{"formula": "gas-phase ion-pair formation e⁻ + Si(iPr)Cl2 → SiCl2⁻ + iPr⁺ + e⁻", "xc": "PBE0-D3(BJ)//ωB97X-D3(BJ)", "remark": "not checked against measurements", "thermochemical threshold energy at 0 K [eV]": 7.91}
{"formula": "gas-phase dissociative electron attachment e⁻ + ZrCp(OH)3 → ZrCp(OH)2 + OH⁻", "xc": "B2GP-PLYP-D3(BJ)//ωB97X-D3(BJ)", "remark": "not checked against measurements", "thermochemical threshold energy at 0 K [eV]": 3.32}
{"formula": "gas-phase dissociative electron attachment e⁻ + ZrCpH → ZrCp + H⁻", "xc": "CCSD(T)//ωB97X-D3(BJ)", "remark": "not checked against measurements; a ground state's spin is unsure", "thermochemical threshold energy at 0 K [eV]": 2.55}
{"formula": "gas-phase ion-pair formation e⁻ + Ni(C2Me2)(CO)3 → Ni(C2Me2)(CO)2⁻ + CO⁺ + e⁻", "case": "C2Me2: 2-butyne", "xc": "ωB97M-V//ωB97X-D3(BJ)", "remark": "not checked against measurements; the double hybrid and the other functionals disagree", "thermochemical threshold energy at 0 K [eV]": 14.63}
{"formula": "the gas-phase dissociative ionization e⁻ + SiH2(SH) → SiH(SH)⁺ + H + 2 e⁻", "xc": "PBE0-D3(BJ)//ωB97X-D3(BJ)", "remark": "not checked against measurements", "thermochemical threshold energy at 0 K [eV]": 11.03}
{"formula": "dissociative electron attachment to gas-phase RuH4 yielding H⁻ and RuH3", "xc": "B2GP-PLYP-D3(BJ)//ωB97X-D3(BJ)", "remark": "not checked against measurements", "thermochemical threshold energy at 0 K [eV]": 2.43}
{"formula": "electron-impact fragmentation of GeFCl3 gas into the cation GeCl3⁺ and the atomic anion F⁻", "xc": "CCSD(T)//ωB97X-D3(BJ)", "remark": "not checked against measurements", "thermochemical threshold energy at 0 K [eV]": 10.31}
{"formula": "gas-phase dissociative ionization e⁻ + SiCpF2 → SiCpF⁺ + F + 2 e⁻", "xc": "ωB97M-V//ωB97X-D3(BJ)", "remark": "not checked against measurements", "thermochemical threshold energy at 0 K [eV]": 12.43}
{"formula": "gas-phase dissociative ionization e⁻ + Ru(acac)2(CO) → Ru(acac)(CO) + acac⁺ (rearranged) + 2 e⁻", "case": "acac: acetylacetonato", "xc": "ωB97M-V//ωB97X-D3(BJ)", "remark": "not checked against measurements", "thermochemical threshold energy at 0 K [eV]": 12.00}
{"formula": "dipolar dissociation (DD) channel e + MoH5 → H⁻ + [MoH4]⁺ + e (gas phase, rearranged cation)", "xc": "B2GP-PLYP-D3(BJ)//ωB97X-D3(BJ)", "remark": "not checked against measurements", "thermochemical threshold energy at 0 K [eV]": 9.44}
{"formula": "gas-phase DEA channel As(SiH3)3 + e⁻ → As(SiH3)2⁻ + SiH3", "xc": "CCSD(T)//ωB97X-D3(BJ)", "remark": "not checked against measurements", "thermochemical threshold energy at 0 K [eV]": 0.63}
{"formula": "gas-phase dissociative electron attachment e⁻ + Zn(tBu)2 → Zn(tBu)⁻ + tBu", "xc": "B2GP-PLYP-D3(BJ)//ωB97X-D3(BJ)", "remark": "not checked against measurements", "thermochemical threshold energy at 0 K [eV]": 1.53}
{"formula": "gas-phase dissociative ionization e⁻ + Rh(MeCp)(C2H4)2 → Rh(MeCp)(C2H4)⁺ + C2H4 + 2 e⁻", "xc": "B2GP-PLYP-D3(BJ)//ωB97X-D3(BJ)", "remark": "not checked against measurements", "thermochemical threshold energy at 0 K [eV]": 8.41}
{"formula": "BiF + F⁺ + 2e⁻ channel in the electron ionization of gas-phase BiF2", "xc": "B2GP-PLYP-D3(BJ)//ωB97X-D3(BJ)", "remark": "not checked against measurements", "thermochemical threshold energy at 0 K [eV]": 21.15}
{"formula": "gas-phase dissociative ionization e⁻ + Mg(NH2)(NEt2) → Mg(NH2) + NEt2⁺ (rearranged) + 2 e⁻", "xc": "PBE0-D3(BJ)//ωB97X-D3(BJ)", "remark": "not checked against measurements", "thermochemical threshold energy at 0 K [eV]": 8.01}
{"formula": "gas-phase dissociative electron capture by [AlCl3(thf)] producing a free Cl atom and [AlCl2(thf)]⁻ in the form of a weakly bound ion–molecule complex", "case": "thf: tetrahydrofuran", "xc": "ωB97M-V//ωB97X-D3(BJ)", "remark": "not checked against measurements", "thermochemical threshold energy at 0 K [eV]": 3.86}
{"formula": "gas-phase dissociative electron attachment e⁻ + Ru(PhEt)(cod) → Ru(cod)⁻ + PhEt", "case": "PhEt: ethylbenzene, cod: 1,5-cyclooctadiene", "xc": "ωB97M-V//ωB97X-D3(BJ)", "remark": "not checked against measurements", "thermochemical threshold energy at 0 K [eV]": 2.62}
{"formula": "gas-phase dissociative ionization e⁻ + BCl2(acac) → BCl(acac) + Cl⁺ + 2 e⁻", "case": "acac: acetylacetonato", "xc": "ωB97M-V//ωB97X-D3(BJ)", "remark": "not checked against measurements", "thermochemical threshold energy at 0 K [eV]": 16.36}
{"formula": "gas-phase dissociative ionization e⁻ + RhCp(CO)(CNMe) → Rh(CO)(CNMe) + Cp⁺ + 2 e⁻", "case": "CNMe: methyl isocyanide", "xc": "B2GP-PLYP-D3(BJ)//ωB97X-D3(BJ)", "remark": "not checked against measurements", "thermochemical threshold energy at 0 K [eV]": 12.02}
{"formula": "gas-phase dissociative ionization e⁻ + MoCl5(OMe2) → MoCl4(OMe2) + Cl⁺ + 2 e⁻", "xc": "B2GP-PLYP-D3(BJ)//ωB97X-D3(BJ)", "remark": "not checked against measurements", "thermochemical threshold energy at 0 K [eV]": 14.84}
{"formula": "electron-impact fragmentation of FeH(CO)2 gas into the cation Fe(CO)2⁺ and the atomic anion H⁻", "xc": "r2SCAN-D4//ωB97X-D3(BJ)", "remark": "not checked against measurements; a ground state's spin is unsure", "thermochemical threshold energy at 0 K [eV]": 8.49}
{"formula": "the gas-phase dissociative electron attachment e⁻ + InFI → InF⁻ + I", "xc": "r2SCAN-D4//ωB97X-D3(BJ)", "remark": "not checked against measurements", "thermochemical threshold energy at 0 K [eV]": 0.60}
{"formula": "gas-phase electron-impact dissociative ionization C2HCl3 + e⁻ → CHCl⁺ + CCl2 + 2e⁻", "case": "parent molecule: trichloroethylene", "xc": "PBE0-D3(BJ)//ωB97X-D3(BJ)", "thermochemical threshold energy at 0 K [eV]": 15.00}
{"formula": "C2F2 + F⁺ + 2e⁻ channel in the electron ionization of gas-phase C2F3", "case": "parent molecule: trifluorovinyl radical", "xc": "PBE0-D3(BJ)//ωB97X-D3(BJ)", "remark": "not checked against measurements", "thermochemical threshold energy at 0 K [eV]": 20.76}